{"compound": "a free-standing (110) film of 3 cation layers cut from polar orthorhombic (Pmn21) HfO2", "system": "indexed on a 3.4 × 5.1 × 3.8 Å cell, bare", "method": "r²SCAN+rVV10", "remark": "not checked against measurements", "average Bader charge per cation in cation layer 1 from each surface, both sides averaged [e]": 2.64, "average Bader charge per cation in cation layer 2 from each surface, both sides averaged [e]": 2.66}
{"compound": "slab model of the monoclinic Hf₀.₅Zr₀.₅O₂ (1̄01) surface (P21/c, free-standing, 4 cation layers)", "system": "Hf and Zr in alternate planes, bare", "method": "r²SCAN+rVV10", "remark": "not checked against measurements; the film left that phase as it relaxed, and what it became depends on the search", "average Bader charge per cation in cation layer 1 from each surface, both sides averaged [e]": 2.60, "average Bader charge per cation in cation layer 2 from each surface, both sides averaged [e]": 2.65}
{"compound": "freestanding ZrO₂ membrane with (001) faces and 2 cation layers, derived from the polar oIII polymorph (Pca2_1)", "system": "polar axis c, 1×2 cell, with 1 × (O²⁻ added on the positive face and O²⁻ taken off on the negative face) per 53 Å² cell, faces named by its polarization as cut", "method": "r²SCAN+rVV10", "remark": "not checked against measurements; the film left that phase as it relaxed, and what it became depends on the search", "mean Bader charge of the cations in cation layer 1 from the face the polarization points toward [e]": 2.59, "mean Bader charge of the cations in cation layer 2 from the face the polarization points toward [e]": 2.58}